First-principles data

Formula, Method, Remark, Harmonic Gibbs free energy of adsorption at 10 Pa and 200 °C [eV], Harmonic Gibbs free energy of adsorption at 10 Pa and 300 °C [eV], Harmonic Gibbs free energy of adsorption at 10 Pa and 400 °C [eV]
BH2Br on the (321) surface of molybdenum, rev-vdW-DF2, "this method missed its lab check on binding energies; some starts fell apart, so it may be short-lived", -1.69, -1.43, -1.17